DFT results

crystal & symmetry & case & theory & remark & electron effective mass [m_e] \\
\hline
PbZrO3 & R-3c & +3% shear strain between [1-100] and [0001] & r2SCAN & - & 0.36 \\
Cd1 Se4 Te2 Zn5 & P31m, No. 157 & - & r2SCAN & - & 0.12 \\
BaRhO6I & P312 & - & r²SCAN+rVV10 & doubtful & 1.24 \\
CaMnO3 & Cmcm & - & PBEsol & - & 1.35 \\
Al2 S1 Se1 Te1 & P1, No. 1 & P1 configuration, 62% heteroatomic pairs & r2SCAN & - & 0.41 \\
B1 Ga1 N2 & Aem2, No. 39 & P = 1 GPa & rev-vdW-DF2 & - & 0.54 \\
Mg2 N4 Si1 Sn1 & I-42m, No. 121 & P = 3 GPa & PBEsol+D3 & - & 0.25 \\
C$_{13}$H$_{11}$Br$_2$N$_2$Sb & Cm, No. 8 & ε$_{biax}$ = +2% in the (001) plane, all other strains zero & PBEsol & doubtful & 3.67 \\
SnZnSSe & P3m1 & +1% biaxial strain in the (0001) plane & HSE06 & - & 0.51 \\
Ag1 Ga1 O8 S1 Se1 & C2/m, No. 12 & C2/m configuration, 100% heteroatomic pairs & r2SCAN & - & 0.51 \\
beta-TeO2 & Pbca & +1.6% uniaxial strain along [001], other dimensions held & rev-vdW-DF2 & - & 0.51 \\
Cs2 S1 Sr2 Te2 & C2/m, No. 12 & - & HSE06 & - & 0.31 \\